Formula, Space group, System, Method, Remark, Result
amorphous InGaZnO4, -, "O vacancy holding one H (charge 0; as H on metal; the missing O was bonded to 1 Ga and 2 Zn; nearest metals Ga at 1.9 Å, Zn at 1.9 Å, Zn at 2.2 Å, Zn at 3.4 Å and Ga at 3.8 Å)", HSE06 on r2SCAN geometries, not checked against measurements; a learned potential made the glass; it may ionize in a larger cell; this form is never the stable one in HSE06, "standard deviation σ of the entire In, Ga and H hyperfine pattern in ESR 149.1 mT; rms EPR linewidth ΔB_rms (whole pattern, In, Ga and H hyperfine structure, top-contributing nucleus left out) 22.2 mT; spin-density participation ratio normalised to a cell of about 170 atoms 0.022"
rocksalt-structured Al0.75Sc0.25N with 8.33% of its cation sites taken by Ca and 8.33% by Ti, -, "zero pressure, one Al28Sc12Ti4Ca4N48 SQS", GGA-PBEsol, the same calculation in r2SCAN+rVV10 missed its lab check, energy relative to the wurtzite-type (B4) structure 38.6 meV per formula unit
amorphous Ga-Zn mixed oxide with a molar Ga-to-Zn ratio of 1:1, -, "O atom (bonded to 2 Ga and 1 Zn; 3.00 Å from the defect) at interstitial H (charge +1; as a hydroxyl; nearest metals Ga at 2.4 Å, Ga at 2.4 Å, Zn at 2.5 Å, Zn at 2.6 Å and Zn at 2.9 Å)", HSE06 on r2SCAN geometries, such values missed their lab check; a learned potential made the glass, oxygen-17 quadrupolar coupling C_Q -5.71 MHz
monoclinic hafnium oxide, -, "Sn_Hf-W_Hf, lowest-energy structure taken separately for each charge", DD-r2SCAN, not checked against measurements, "lowest principal value of the force dipole tensor at defect charge q = +2, Fermi level at the top of the valence band (positive when it dilates the crystal) -13.6 eV; intermediate principal value of the elastic dipole tensor (positive = expansive) for charge state +2, Fermi level at the VBM -6.9 eV; largest eigenvalue of the defect force-dipole tensor at charge +2, with the Fermi level at the valence band edge (positive when the defect expands the lattice) 1.5 eV"
Si-N bond scission by aqueous H3PO4 in SiF3-N(SiH3)2 (a model cluster for Si3N4), -, "1 M etchant, no further explicit water, associative path", ωB97M-V/C-PCM//B3LYP-D4, this method missed its lab check; ωB97M-V's Si-N barriers are far below those from measured etch rates, "effective activation Gibbs energy at 25 °C (maximum rise above the lowest preceding minimum, reactants included) 44.0 kJ mol⁻¹; log10(k_Eyring/s⁻¹) per bond at 25 °C with 1 mol/L etchant 5.1"
alpha-alumina, "R-3c, #167", "Li_Al center, charge -2, C3 symmetry, atom: the defect's Li, with 6 O as neighbours", r²SCAN, -, largest wavenumber from the one-atom partial Hessian (rest of the lattice frozen) 509 1/cm; middle principal Einstein frequency of the atom with the rest of the lattice held fixed 508 1/cm; lowest principal Einstein frequency of the atom with the rest of the lattice held fixed 402 1/cm
breakdown of the cyclopentadienyl complex Al(N(CH3)2)2(Cp) into Al(N(CH3)2)(Cp) and N(CH3)2 (all adsorbed) on the aluminum/ruthenium-terminated (110) face of RuAl, -, -, r2SCAN+rVV10//rev-vdW-DF2, "this method puts whole depositions too far uphill; an adsorbate's ring lies on the surface, and has nearly left its metal; the slab's lower magnetic state isn't used", "reaction energy E_rxn, non-interacting separate adsorbates 0.62 eV"
β-phase Ga2O3(-201) with an amorphous Al2O3 overlayer, -, Ga atom (bonded to 1 H at 1.58 Å and 3 O at 1.88 to 1.93 Å; bonded to the added H; 0.2 Å into the β-Ga2O3 from the interface) at interstitial H (charge -1; 1.1 Å into the amorphous Al2O3 from the interface) in a stack, HSE, one small model of the interface; the glass has partly ordered, q_IAO(Ga) in the ground state 0.95 e
one CO molecule on unsupported graphene containing a single-hexagon pore of six vacant sites, -, "dissociative adsorption, chemisorbed", RPBE-D3(0) on r2SCAN+rVV10 geometries, "one such state, which may not be the lowest; the spin state depends on the k-mesh", "net magnetic moment 2 μ_B; largest opposing on-site moment, absolute value inside the PAW augmentation sphere 0.48 μ_B; maximum atomic magnetic moment, absolute value integrated over the PAW sphere 0.72 μ_B"
reaction Co(tmeda)Cl2* + BH2* → Co(tmeda)Cl* + BH2Cl* on Co(0001), -, tmeda: tetramethylethylenediamine, rev-vdW-DF2, this method puts whole depositions too far uphill; a bond is so stretched that an adsorbate may be little more than its pieces; a pose with a barely broken bond is lower, "reaction energy E_rxn, non-interacting separate adsorbates 0.20 eV"
"Si(110), with one H on each top Si atom", -, "etch step (*Si)(*SiH)2Si• + SF6(g) → (*Si)(*SiH)2SiF + SF5(g) (the dangling bond taking F from SF6), 1.25 nm² cell", r2SCAN+rVV10, not checked against measurements, pre-reaction adsorption energy (negative = favorable) -0.18 eV; reaction energy from separated reactants to separated products -1.52 eV; energy of reaction from infinitely separated reactants to surface-bound products prior to desorption -1.80 eV; desorption energy of the gas-phase product 0.28 eV
"dissociation of adsorbed SiHCl3 into adsorbed SiHCl2 and Cl on the Ta-covered, Si-terminated TaSi2(10-12) surface (17.7 Ta nm⁻²)", -, in-plane cell area 1.53 nm², RPBE//rev-vdW-DF2, the layer has a lower arrangement that the search missed; the saddle is mainly another motion than the bond's breaking; the clean surface's value is doubtful; further bonds break past the saddle; it binds differently on the clean surface, "TS energy shift, covered minus clean surface, gas-referenced -0.61 eV"
Ru at the Σ13 (320)[001] symmetric tilt grain boundary in fcc Cu, -, "substituting for Cu, 1.45 solute atoms per nm²", r2SCAN + Landauer transport, this method missed its lab check on pure metals' clean boundaries; what a magnetic solute adds depends strongly on the functional; the functionals differ on the solute's moment; may not be converged, ΔRA relative to the clean boundary 0.172 fΩ m²; Sharvin-corrected specific resistance 0.289 fΩ m²; average electron reflection coefficient 25.2 %; areal Landauer conductance 0.8716 ×10¹⁵ S/m²
β-Si3N4(10-10) with 4.5 NH2 and 4.5 NH per nm², -, "band of the symmetric C-H stretch of CH3 bonded to N (the higher in wavenumber of 2 such; 3 modes per cell) at the reacting site after the step N-H* + Hf(NMe2)4 → N-Hf(NMe2)3* + HNMe2, 1.3 nm² cell", r2SCAN+rVV10, not checked against measurements; the product may have lower forms, per-cell infrared absorption intensity for light polarized normal to the surface 180 km/mol
wurtzite BeO with Zn on 16.7% of the cation sites, -, "stress-free, one quasi-random Be40Zn8O48 cell, uniform polarization reversal through the layered hexagonal structure", r²SCAN, the same calculation in r2SCAN+rVV10 missed its lab check; real films switch at far lower fields, "forward-switching intrinsic E_c, from the steepest gradient of the energy–polarization path 45.0 MV/cm; intrinsic E_c from the steepest slope of the path (backward) 45.8 MV/cm"
amorphous Ga-Zn mixed oxide with a molar Ga-to-Zn ratio of 1:5, -, "O atom (of a hydroxyl; neighbours Zn at 1.97 Å (which has 4 O), Zn at 1.98 Å (4 O), Zn at 2.46 Å (5 O); H at 0.971 Å; 0.97 Å from the defect) at interstitial H (charge +1; as a hydroxyl; nearest metals Zn at 2.3 Å, Zn at 2.3 Å, Zn at 2.5 Å, Zn at 2.6 Å and Zn at 2.6 Å), broadened by 1 eV, energy scale aligned to the experimental peak of ZnO", r2SCAN with half a core hole, not checked against measurements; a learned potential made the glass, oxygen K-shell absorption cross-section σ at the spectrum's only peak 1.43 Mb
nickel disilicide (NiSi2), "Fm-3m, #225", "H bound to the Si vacancy, H with 1 Ni and 1 Si neighbors, including Si vacancy formation, chemical potentials from gaseous H2 for H and the pure element for Si", r2SCAN+rVV10 on rescaled r2SCAN geometries, not checked against measurements, E_sol (no ZPE) 0.79 eV; heat of solution with the ZPE correction calculated in r2SCAN 0.84 eV
"amorphous multicomponent oxide with In, Ga and Zn cations in a mole ratio of 2:1:3", -, "O atom (bonded to 1 In and 4 Zn; 3.39 Å from the defect) at interstitial H (charge -1; as a hydroxyl; nearest metals Zn at 2.3 Å, Zn at 2.3 Å, Zn at 2.5 Å, Zn at 2.6 Å and Zn at 2.8 Å)", LAK on r2SCAN geometries, "such values missed their lab check; a learned potential made the glass; metals trap two of the electrons, and in HSE06 such forms are almost never as stable as charge +1; includes a lasting rearrangement of the glass", oxygen-17 quadrupolar coupling C_Q 3.28 MHz
hydrogenated amorphous carbon with 36 atomic percent hydrogen (simulated as C96H54), -, "reaction C=C + NH3 → C(NH2)-CH of one molecule with one C=C bond, at one 1.35 Å bond picked for a low transition state and for a low product, with the attacked C bonded to 1 H and 2 C, and the double bond's other C to 1 H and 2 C at angles of 118° and 126° to the bond, with the molecule beside it, before it reacts", r2SCAN+rVV10, the glass is a bond-switching model, Bader charge on the attacked C atom -0.16 e; atoms-in-molecules charge of the double bond's other C 0.04 e; Bader charge of the nitrogen from the molecule -1.20 e; Bader charge on the transferred H atom 0.37 e
bare Rh(111), -, "band of the Rh-O stretch of O bonded to C and Rh (one mode per cell) at the reacting site after the step CoCp(CO)2 → Co(C5H5)(CO)* + CO*, 1.0 nm² cell", GGA-PBEsol, such values missed their lab check in r2SCAN+rVV10; the product may have lower forms, harmonic normal-mode frequency 322 1/cm
wurtzite AlN, P63mc, "B on Al's site next to Si on Al's site, charge 0, spin 1/2, about C1 symmetry, nucleus: Al with 4 N at 1.89 to 1.94 Å, 3.09 Å from the atom with the most spin", DD-PBE0 on HSE06 geometries, -, ²⁷Al quadrupolar coupling constant -2.56 MHz; ∫(ρ↑ − ρ↓) dV over the atom's Voronoi cell 0.017 electrons
rhombohedral perovskite lanthanum aluminate, -, "N_O center, net magnetization 0 μB (q = +3), 1 μB (q = +2), metastable geometry for q = +3", HISS, one charge is never the lowest (negative U); this method missed its lab check, ε(3+/2+) − E_v 1.13 eV; E_c − ε(3+/2+) 5.03 eV
Hf_Mo near the a-HfO2/monolayer MoS2 interface, -, "3.0 Å inside the 1L-MoS2 from interface 2, site with 6 bonds to S", TASK, one site in one model; shallow levels aren't counted; a broken-symmetry spin state, equilibrium charge state at E_F = E_VBM of monolayer MoS2 1 e; lowest-energy charge state when the Fermi level is at the conduction band edge of the MoS2 monolayer -2 e
Si vacancy near the HfO2/Si(001) interface, -, "3.0 Å into the Si from interface 2, the lower (001) face of Si against HfO2, at a site bonded to 4 Si, Fermi level at the VBM of Si, against Si", HISS, one site in one model; a broken-symmetry spin state; not checked against measurements, ΔH_f (q = 0) 3.97 eV
B1 lead selenide, -, Ta_i center, r2SCAN+rVV10 with HSE06 band edges, "a lower state may be missing; spin-orbit coupling matters here, and is left out; less sure for a partly filled d or f shell; an unsure finite-size correction; this method missed its lab check", ε(5+/4+) − E_v 0.69 eV; E_c − ε(5+/4+) 0.03 eV
alpha-cristobalite SiO2 (101) surface carrying 4.9 × 10¹⁴ single silanols/cm², -, "band of the Mo-O stretch of OH bonded to Mo (one mode per cell) at the reacting site before the step O-MoCl3(OH)* + H2O → O-MoCl2(OH)2* + HCl (earlier: MoCl5 binds at O-H and loses Cl as HCl, then H2O replaces the grafted group's Cl with OH, releasing HCl), in-plane cell area of 1.6 nm²", GGA-PBEsol, "not checked against measurements; less sure, as it couples to atoms that were held", per-cell infrared absorption intensity for light polarized normal to the surface 4.4 km/mol
diffusion of S atoms along the Σ5 (310) symmetric tilt grain boundary ([001] tilt axis) in bcc Mo, -, -, GGA-PBEsol, the same calculation in r2SCAN missed its lab check, solute segregation energy from the preferred site in bulk molybdenum (negative for binding) -2.04 eV
cubic boron nitride, -, "C_N-Vac_N, defect charge +1, Cs point symmetry", PBEsol at r2SCAN's lattice, -, shortest C–B bond length at the defect 1.495 Å
bare InP(110), -, "reaction Sb(CH3)3(g) → Sb(CH3)2* + CH3* (dissociative adsorption; Sb(CH3)2 goes to the P atom and CH3 to the In atom) at two bonded surface atoms (bare In and bare P), in-plane supercell area of 1.47 nm²", transition-state theory on r2SCAN+rVV10, this method missed its lab check on barriers; a higher saddle may lie on the way, lg(r/s⁻¹) per vacant site for reaction from the gas phase at 400 °C and 1 Torr -5.8; lg(r/s⁻¹) per vacant site for reaction from the gas phase at 550 °C and 1 Torr -4.6; lg(r/s⁻¹) per vacant site for reaction from the gas phase at 700 °C and 1 Torr -3.7; log10 of the rate constant (s⁻¹) for reaction from the adsorbed state at 400 °C -2.1; log10 of the rate constant (s⁻¹) for reaction from the adsorbed state at 550 °C 0.5; log10 of the rate constant (s⁻¹) for reaction from the adsorbed state at 700 °C 2.3
SiF4 adsorbed on bare bixbyite Y2O3(111), -, "coverage 0.52 per nm², reacted: split into SiF3 (on O and Y) and F (on Y), 1 Si-F bond opened", ωB97M-V//r2SCAN+rVV10, not checked against measurements; other products may be lower, "reactive chemisorption energy, gas-phase reference (negative = exothermic) -3.18 eV"
a-SiOCN containing 11 at.% H (Si40O40N18C10H14 cell), -, "reaction Si-N + H2S → Si-SH + H-N of one molecule with one Si-N bond, at one 1.75 Å bond picked for a low product, with the attacked Si bonded to 2 O and 2 N, and the leaving N to 3 Si at angles of 125° and 126° to the bond, at the transition state", r2SCAN+rVV10, the glass is a bond-switching model, Bader charge on the attacked Si atom 3.09 e; QTAIM charge of the leaving N atom -2.05 e; Bader charge of the sulfur from the molecule -0.57 e; Bader charge on the transferred H atom 0.45 e
first intermediate in the aqueous cleavage of the Ge-Ge bond of Ge(GeH3)(OH)F-GeH3 (a cluster model of germanium) by F⁻, -, "3 further explicit waters, etchant at 1 mol/L, associative path; at this point: adduct", B3LYP-D4/C-PCM, -, internuclear distance of the scissile Ge–Ge bond to the leaving group 2.443 Å